Simulation summary

With DFT-LDA, we obtain for Al3P2As [Imm2] a static permittivity of 11.
Calculations on neutral Si on the Cd site (SiCd) in CdSnSi<sub>2</sub>O<sub>6</sub> [C2/c] (40-atom cell) with r2SCAN meta-GGA yield a mean outward shift of the defect site's first shell of neighbours of 0.084 Å and a largest shift of a host atom of 0.429 Å.
With MACE-MPA-0 (machine-learned potential), we obtain for SrAuSi<sub>3</sub> (100) [I4mm] (4.4 Å film) a surface energy of 0.6 J/m2.
With PET-MAD-S 1.6 (machine-learned potential), we obtain for InGaP<sub>2</sub> (11-20) [P3m1] (10.0 Å film) a surface energy of 0.6 J/m2.
With TPSS, we obtain for a neutral Si-site vacancy (VSi) in willemite-II Si<sub>3</sub>N<sub>4</sub> [I-43d] (28-atom cell) a calculated widest gap near the Fermi level of 3.112 eV and a calculated gap between filled and empty levels of 0.123 eV. In the lab, undoped Si3N4 (amorphous) shows a band gap of 5.0 eV (approximate value).
Calculations on substitutional Sb on the Si site (SbSi) (next to 2 Ni, 4 Pt and 2 Si) in Pt<sub>3</sub>NiSi<sub>4</sub> [Pm] (6.25% Sb) with PW91 yield a density of states within about 0.4 eV of the Fermi level of 0.291 states/eV per atom.
With DFT (PBEsol), we obtain for substitutional Sn on the Bi site (SnBi) (site 2 of 3) in a sheet of Bi<sub>3</sub>SbS<sub>6</sub> (1 in 6) (remark: doubtful: the moment doesn't fit the electron count, so bands are partly filled on this k-mesh) a net spin moment of the cell of 0.778 μB and a largest spin moment on one atom of 0.168 μB.
Calculations on HfTiN (100) [Cmmm] (13.9 Å film) with MACE-MPA-0 (machine-learned potential) yield a surface energy of 1.9 J/m2.
Calculations on Ga<sub>3</sub>NAs<sub>2</sub> (11-20) [P3m1] (3.7 Å film) with DFT (PBE) yield an ionization energy of 5.4 eV.
With DFT (PBEsol), we obtain for GeSi<sub>3</sub>C<sub>3</sub>Sn [P3m1] an energy of formation of 0.4 eV/atom.
With DFT (PBE), we obtain for neutral Pd on the Ga site (PdGa) (next to 3 Ga and 2 Pd) in LaPdGa<sub>6</sub> [P4/mmm] (32-atom cell, from the pure elements) a defect formation energy of -0.4 eV.
Calculations on PdPtTe<sub>2</sub> [R3m] with PET-OMAD-S (machine-learned potential) yield an elastic constant C44 of 23.23 GPa, a Poisson's ratio (Hill average) of 0.410, a longitudinal speed of sound in a polycrystal of 2.966 km/s, a transverse speed of sound in a polycrystal of 1.161 km/s and an elastic Debye temperature of 139.4 K.
Calculations on Hf<sub>6</sub>C<sub>5</sub> [C2/m] with r2SCAN meta-GGA yield a density of states within about 0.4 eV of the Fermi level of 0.211 states/eV per atom.
Calculations on Ge<sub>2</sub>SiN<sub>4</sub> (010) [P2<sub>1</sub>/m] (4.5 Å film) with HSE06@PBE yield a calculated band gap of 1.7 eV.
Calculations on TiMoC [I-4m2] with r2SCAN meta-GGA yield a calculated band gap of 0.0 eV.
With r2SCAN meta-GGA, we obtain for the (110) surface of RuCoAl2 [P4/mmm] (6.2 Å film) a net moment of 0.2 μB/atom.
With DFT-LDA, we obtain for a neutral Ca-site vacancy (VCa) (next to 3 O and 3 S) in Ca<sub>6</sub>O<sub>4</sub>SeS [P-3m1] (36-atom cell, from the pure elements) (remark: doubtful: it includes the strain energy of another functional's geometry) a defect formation energy of 5.7 eV.
Calculations on Ga substituting for Ge (site 3 of 3) in Pd4GeSi [P-6] (1 in 6) with PET-OMAD-S (machine-learned potential) yield a substitution energy of -0.3 eV.
Calculations on the (0001) surface of W4Cr [R-3m] (13.5 Å film) with r²SCAN+rVV10 (remark: doubtful: it includes the strain energy of another functional's geometry) yield a surface energy of 4.4 J/m2.
Calculations on a two-dimensional (2D) nanosheet of berndtite (SnS<sub>2</sub>) [P-3m1] (4 layers) with rVV10 yield an electron affinity of 5.5 eV. Experimentally, SnS2 (P-3m1) has an electron affinity of 4.24 eV.
Calculations on Os<sub>2</sub>P<sub>2</sub>NCl (010) [Pc] (5.6 Å film) with HSE06 hybrid DFT yield a calculated band gap of 0.8 eV.
Calculations on LiMgAs (100) [P4/nmm] (5.9 Å film) with HSE06 hybrid DFT yield a work function of 3.8 eV.
Calculations on CoNiGeSi (110) [Pmm2] (4.4 Å film) with r2SCAN meta-GGA (remark: doubtful: the cells may differ in a second way, such as a distortion that only some of them made, so their differences needn't come from the stated change) yield a surface energy of 1.1 J/m2.
With PET-OMat-S (machine-learned potential), we obtain for substitutional S on the P site (SP) in Ga<sub>2</sub>Al<sub>2</sub>N<sub>3</sub>P [P3m1] (1 in 4) a substitution energy of -0.9 eV.